Task: estimate the LDA result for CaSn<sub>2</sub>ZnSe<sub>4</sub> (P4mm) (at 2 GPa).
Answer: DOS within ~0.2 eV of E<sub>F</sub> 0.233 states/eV per atom

Task: estimate the r²SCAN+rVV10 result for Hf1 Nb1 S1 Te3 (P3m1, #156) (constrained to the NbReSTe3 lattice).
Answer: DOS within ~0.2 eV of E<sub>F</sub> 0.696 states/eV per atom

Q: What does LDA give for Si<sub>2</sub>C<sub>3</sub> (R3m)?
A: The DOS within ~0.2 eV of E<sub>F</sub> is 0.151 states/eV per atom.

Task: estimate the PBE result for In (Pm-3m) (at 1 GPa).
Answer: DOS within ~0.2 eV of E<sub>F</sub> 0.554 states/eV per atom, mean carrier speed at the Fermi energy 13.22 10⁵ m/s, second-order elastic constant C<sub>11</sub> 81.46 GPa, second-order elastic constant C<sub>12</sub> 15.30 GPa and second-order elastic constant C<sub>44</sub> -6.26 GPa

Task: estimate the r2SCAN result for MnFe4Pd2Ni3 (P4mm).
Answer: DOS within ~0.2 eV of E<sub>F</sub> 0.678 states/eV per atom, spin polarization near the Fermi level -59.14 % and highest spin moment of any atom 3.819 μ_B

Q: What does PBEsol give for FeNiB2 (Amm2)?
A: The DOS within ~0.2 eV of E<sub>F</sub> is 0.448 states/eV per atom, the mean carrier speed at the Fermi energy is 3.077 10⁵ m/s, the spin polarization near the Fermi level is 6.28 % and the highest spin moment of any atom is 0.988 μ_B.

Task: estimate the PBE result for NbZr<sub>2</sub>N<sub>3</sub> (P-3m1) (using the HfZr<sub>2</sub>N<sub>3</sub> cell parameters).
Answer: DOS within ~0.2 eV of E<sub>F</sub> 0.390 states/eV per atom

Q: What does PBE give for SiGe (I-4m2) (using the SiSn cell parameters)?
A: The DOS within ~0.2 eV of E<sub>F</sub> is 0.482 states/eV per atom and the mean carrier speed at the Fermi energy is 11.24 10⁵ m/s.

Q: What does LDA give for cubic TiC (at 4 GPa)?
A: The DOS within ~0.2 eV of E<sub>F</sub> is 0.145 states/eV per atom.

Q: What does PBE give for Li<sub>2</sub>TaNbSe<sub>6</sub> (P4/m)?
A: The DOS within ~0.2 eV of E<sub>F</sub> is 0.254 states/eV per atom.

Task: estimate the PBE result for Hf<sub>2</sub>W<sub>3</sub>N<sub>5</sub> (I4/mmm) (remark: doubtful).
Answer: DOS within ~0.2 eV of E<sub>F</sub> 0.406 states/eV per atom

Task: estimate the LDA result for BiTaS<sub>2</sub>Se<sub>2</sub> (P3m1) (at 3 GPa).
Answer: DOS within ~0.2 eV of E<sub>F</sub> 0.655 states/eV per atom